{"formula": "bare W(110) surface", "case": "reaction Hf(MeCp)2Me2 → Hf(MeCp)Me2* + MeCp* (Hf(MeCp)2Me2 = dimethylbis(methylcyclopentadienyl)hafnium) at a full inhibitor layer of butanethiol (bound by BuSH → C4H9S* + ½ H2; 6.1 per nm²), surface cell area 1.48 nm²", "xc": "optB88-vdW//r2SCAN+rVV10", "remark": "not checked against measurements; a structure isn't fully relaxed; a surface atom is drawn up, over an unknown barrier; its electronic state is in doubt; the inhibitors move aside, over an unknown barrier; the top may be a constrained point on the way into the layer", "transition-state level, with the zero of energy at the separated reactants [eV]": 9.16}